First-principles data

Crystal	Space group	System	Method	Remark	Result
tetragonal Sn₃CGe₂	#119	-	vdW-DF-cx	-	calculated band gap 0.00 eV
tetragonal NaCuO	#139	-2.4% biaxial strain in the (001) plane	PBE	-	energy relative to the unstrained cell 8.088 meV/atom
W3MoS2Te6	Pm	+1% biaxial strain in the (001) plane	PBE+D3(BJ)	-	longest distance from Mo to its first shell of neighbours 2.826 Å; strain normal to the (001) plane -1.304 %
monoclinic HfZrTa₂O₈	#6	-4.5% uniaxial strain along [100], other dimensions held	PBEsol	-	density of states within about 0.4 eV of the Fermi level 0.343 states/eV per atom; energy relative to the unstrained cell 25.79 meV/atom; uniaxial stress, positive in tension -17.18 GPa
orthorhombic ordered Si₁.₅Ge₀.₅C	#25	+1.6% biaxial strain in the (010) plane	PET-OMat-S (machine-learned potential)	-	volume 13.7 Å³/atom
cubic Ba₂BiSbO₆	-	-1% uniaxial strain along [111]	PBE	doubtful	electron effective mass 0.31 m_e
trigonal Cu₂InScO₄	#164	-	PBEsol	-	electron effective mass 0.49 m_e
monoclinic Sc₄InB₂N₇	#8	+0.5% biaxial strain in the (001) plane	PBE	-	volume 11.9 Å³/atom